DFT results

We ran r²SCAN on a Ga atom (bonded to 4 O; 3.95 Å from the defect) at an O vacancy (charge +2; the missing O was bonded to 2 In and 2 Zn; nearest metals In at 2.2 Å, Zn at 2.2 Å, Zn at 2.2 Å, In at 2.3 Å and Zn at 3.6 Å) in amorphous phase of In-Ga-Zn-O with 5:1:6 cation stoichiometry (remark: not checked against measurements; a learned potential made the glass; includes a lasting rearrangement of the glass; without the cell's charged background, about 0.2 eV higher per unit of positive charge; with the core hole its sign may differ) and found that its initial-state gallium 1s core-electron binding energy minus its mean value in the film without defects is -0.05 eV and its initial-state Ga 1s core-level binding energy shift relative to the same atom in the defect-free structure is 0.10 eV.

We ran r²SCAN on a Ga atom (bonded to 4 O; 2.38 Å from the defect) at interstitial H (charge -1; as a hydroxyl; nearest metals Ga at 2.4 Å, In at 2.6 Å, Ga at 2.6 Å, In at 3.0 Å and Zn at 3.1 Å) in amorphous phase of In-Ga-Zn-O with 2:3:1 cation stoichiometry (remark: not checked against measurements; a learned potential made the glass; metals trap two of the electrons, and in HSE06 such forms are almost never as stable as charge +1; without the cell's charged background, about 0.2 eV higher per unit of positive charge; with the core hole its sign may differ) and found that its initial-state gallium 1s core-electron binding energy minus its mean value in the film without defects is 0.12 eV and its initial-state Ga 1s core-level binding energy shift relative to the same atom in the defect-free structure is 0.26 eV.

We ran r²SCAN on a Ga atom (bonded to 4 O; to 5 O without the defect; 2.96 Å from the defect) at an O vacancy holding one H (charge -1; as H on metal; the missing O was bonded to 2 In and 1 Ga; nearest metals Zn at 1.5 Å, In at 1.9 Å, Zn at 2.1 Å, Zn at 2.6 Å and Ga at 3.0 Å) in amorphous InGaZnO4 (cooled at 270 K/ps) (remark: not checked against measurements; a learned potential made the glass; metals trap two of the electrons, and in HSE06 such forms are almost never as stable as charge +1; includes a lasting rearrangement of the glass; without the cell's charged background, about 0.2 eV higher per unit of positive charge; with the core hole its sign may differ) and found that its initial-state gallium 1s core-electron binding energy minus its mean value in the film without defects is -0.14 eV and its initial-state Ga 1s core-level binding energy shift relative to the same atom in the defect-free structure is 0.20 eV.

When a Ga atom (bonded to 4 O; to 5 O without the defect; 2.27 Å from the defect) at an O vacancy holding two H (charge +2; as one H on metal and a hydroxyl; the missing O was bonded to 1 In and 2 Ga; nearest metals In at 2.0 Å, Ga at 2.2 Å, Ga at 2.2 Å, Ga at 3.2 Å and In at 3.3 Å) in amorphous In-Ga oxide (In:Ga = 1:1) is calculated with r²SCAN (remark: not checked against measurements; a learned potential made the glass; the structure isn't a minimum in HSE06; without the cell's charged background, about 0.2 eV higher per unit of positive charge; with the core hole its sign may differ), the initial-state gallium 1s core-electron binding energy minus its mean value in the film without defects is 0.29 eV and the initial-state Ga 1s core-level binding energy shift relative to the same atom in the defect-free structure is 0.56 eV.

We ran r²SCAN on a Ga atom (bonded to 4 O; 3.99 Å from the defect) at interstitial H (charge +1; as a hydroxyl; nearest metals Zn at 2.4 Å, In at 2.5 Å, Zn at 2.6 Å, In at 2.7 Å and Ga at 3.0 Å) in amorphous phase of In-Ga-Zn-O with 4:2:3 cation stoichiometry (remark: not checked against measurements; a learned potential made the glass; without the cell's charged background, about 0.2 eV higher per unit of positive charge; with the core hole its sign may differ) and found that its initial-state gallium 1s core-electron binding energy minus its mean value in the film without defects is -0.16 eV and its initial-state Ga 1s core-level binding energy shift relative to the same atom in the defect-free structure is 0.09 eV.

We ran r²SCAN on a Ga atom (bonded to 4 O; 2.46 Å from the defect) at interstitial H (charge +1; as a hydroxyl; nearest metals Ga at 2.5 Å, Ga at 2.5 Å, Ga at 2.7 Å, Ga at 2.8 Å and Ga at 3.1 Å) in amorphous In-Ga mixed oxide with a molar In-to-Ga ratio of 1:5 (remark: not checked against measurements; a learned potential made the glass; without the cell's charged background, about 0.2 eV higher per unit of positive charge; with the core hole its sign may differ) and found that its initial-state gallium 1s core-electron binding energy minus its mean value in the film without defects is 0.13 eV and its initial-state Ga 1s core-level binding energy shift relative to the same atom in the defect-free structure is 0.27 eV.

When a Ga atom (bonded to 5 O; to 6 O without the defect; 2.17 Å from the defect) at an O vacancy holding one H (charge +1; as H on metal; the missing O was bonded to 3 Ga; nearest metals Ga at 1.8 Å, Ga at 2.0 Å, Ga at 2.2 Å, Ga at 3.1 Å and Zn at 3.1 Å) in amorphous phase of In-Ga-Zn-O with 1:4:1 cation stoichiometry is calculated with r²SCAN (remark: not checked against measurements; a learned potential made the glass; without the cell's charged background, about 0.2 eV higher per unit of positive charge; with the core hole its sign may differ), the initial-state gallium 1s core-electron binding energy minus its mean value in the film without defects is 0.55 eV and the initial-state Ga 1s core-level binding energy shift relative to the same atom in the defect-free structure is 0.51 eV.

We ran r²SCAN on a Ga atom (bonded to 5 O; to 4 O without the defect; 2.57 Å from the defect) at interstitial H (charge -1; as a hydroxyl; nearest metals In at 2.5 Å, Zn at 2.6 Å, Ga at 2.6 Å, In at 2.6 Å and In at 3.0 Å) in amorphous In-Ga-Zn oxide (In:Ga:Zn = 2:1:1) (remark: not checked against measurements; a learned potential made the glass; it may ionize in a larger cell; metals trap two of the electrons, and in HSE06 such forms are almost never as stable as charge +1; includes a lasting rearrangement of the glass; without the cell's charged background, about 0.2 eV higher per unit of positive charge; with the core hole its sign may differ) and found that its initial-state gallium 1s core-electron binding energy minus its mean value in the film without defects is -0.27 eV and its initial-state Ga 1s core-level binding energy shift relative to the same atom in the defect-free structure is -0.24 eV.

When a Ga atom (bonded to 5 O; 2.40 Å from the defect) at interstitial H (charge -1; as a hydroxyl; nearest metals Zn at 2.4 Å, Ga at 2.4 Å, Ga at 2.9 Å, Ga at 3.1 Å and Ga at 3.6 Å) in amorphous Ga-Zn mixed oxide with a molar Ga-to-Zn ratio of 5:1 is calculated with r²SCAN (remark: not checked against measurements; a learned potential made the glass; metals trap two of the electrons, and in HSE06 such forms are almost never as stable as charge +1; includes a lasting rearrangement of the glass; without the cell's charged background, about 0.2 eV higher per unit of positive charge; with the core hole its sign may differ), the initial-state gallium 1s core-electron binding energy minus its mean value in the film without defects is -0.04 eV and the initial-state Ga 1s core-level binding energy shift relative to the same atom in the defect-free structure is 0.27 eV.

When a Ga atom (bonded to 4 O; 2.50 Å from the defect) at an O vacancy (charge +2; the missing O was bonded to 1 Ga and 3 Zn; nearest metals Zn at 2.2 Å, Ga at 2.5 Å, Zn at 2.6 Å, Zn at 2.7 Å and Zn at 3.4 Å) in amorphous phase of In-Ga-Zn-O with 1:3:6 cation stoichiometry is calculated with r²SCAN (remark: not checked against measurements; a learned potential made the glass; without the cell's charged background, about 0.2 eV higher per unit of positive charge; with the core hole its sign may differ), the initial-state gallium 1s core-electron binding energy minus its mean value in the film without defects is 0.80 eV and the initial-state Ga 1s core-level binding energy shift relative to the same atom in the defect-free structure is 0.49 eV.

We ran r²SCAN on a Ga atom (bonded to 4 O; 3.59 Å from the defect) at an O vacancy holding two H (charge +2; as one H on metal and a hydroxyl; the missing O was bonded to 4 Ga; nearest metals Ga at 1.8 Å, Ga at 2.0 Å, Ga at 2.2 Å, Ga at 2.2 Å and Ga at 3.3 Å) in amorphous In-Ga mixed oxide with a molar In-to-Ga ratio of 1:2 (remark: not checked against measurements; a learned potential made the glass; without the cell's charged background, about 0.2 eV higher per unit of positive charge; with the core hole its sign may differ) and found that its initial-state gallium 1s core-electron binding energy minus its mean value in the film without defects is -0.14 eV and its initial-state Ga 1s core-level binding energy shift relative to the same atom in the defect-free structure is 0.29 eV.

When a Ga atom (bonded to 4 O; 3.80 Å from the defect) at an O vacancy (charge 0; the missing O was bonded to 2 In, 1 Ga and 1 Zn; nearest metals Zn at 1.5 Å, In at 1.9 Å, Ga at 2.5 Å, In at 2.6 Å and Zn at 3.1 Å) in amorphous phase of In-Ga-Zn-O with 2:1:2 cation stoichiometry is calculated with r²SCAN (remark: not checked against measurements; a learned potential made the glass; with the core hole its sign may differ), the initial-state gallium 1s core-electron binding energy minus its mean value in the film without defects is -0.12 eV and the initial-state Ga 1s core-level binding energy shift relative to the same atom in the defect-free structure is -0.10 eV.